GaS (space group P63/mmc) was studied in vdW-DF-cx, where its compression modulus equals 71 GPa. Within LDA, α-GeSe (space group Pnma) is found to have an electron band mass of 0.18 m₀. trigonal ZrTiVN$_3$ (zirconium titanium vanadium nitride) (space group No. 156) (lattice parameters set to ZrTiNbN$_3$ values) was studied in rSCAN, where its DOS near E$_F$ (about ±0.2 eV) equals 0.529 states/eV per atom. Within PBE+D3(BJ), Sb4SeTe5 (space group C2/m) is found to have an enthalpy of formation of -0.2 eV/atom. Within r2SCAN, cubic intermetallic LiCoSc$_2$ (space group No. 225) (remark: doubtful: differences from other cells or methods may come from unequal k-meshes, smearings or other settings; without LO-TO splitting) is found to have a highest phonon wavenumber at q = 0 (without LO–TO splitting) of 421 cm-1. tetragonal ZrHf$_2$SiO$_8$ (space group No. 119) was studied in PBE, where its electron band mass equals 0.61 m₀. orthorhombic MgZnHgTe$_3$ (magnesium zinc mercury telluride) (space group No. 44) ((001)-plane biaxial strain: +1%) was studied in SCAN, where its electron band mass equals 0.08 m₀. Within PBE, In2Ga2PSbAs2 (space group C2) (+0.5% uniaxial strain along [010]) is found to have an energy difference ΔE with respect to the unstrained lattice of 0.112 meV per atom and a σ$_{uniaxial}$ (tensile > 0) of 0.289 GPa.